DFT results

When Co3C2 (P-3m1, no. 164) is calculated with r2SCAN, the ΔE_f is 0.0 eV atom⁻¹.

We ran r²SCAN+U on Fe2AlO4 spinel (Fd-3m, no. 227) and found that its first-step weight loss due to O2 release is 15.8 %.